Simulation summary

Calculations on a V atom (in ClOV; bonded to O and Cl, and to 2 O of the surface) of the adsorbed product of the step O-VOCl2* + H → O-VOCl* + HCl (earlier: VOCl3 binds at O-H and loses Cl as HCl) on α-cristobalite SiO2(101) surface with 4.9 single silanol groups per nm² (surface coverage 0.61 nm⁻²) with r²SCAN+rVV10 (remark: the product may have lower forms) yield a length of the V–O bond of 1.59 Å, a length of the V–Cl bond of 2.22 Å, a shortest V–O bond length to the surface of 1.81 Å, a V-O bond length to surface (max) of 2.06 Å and a vertical distance above the highest heavy atom of the adsorbate-free surface of 0.9 Å.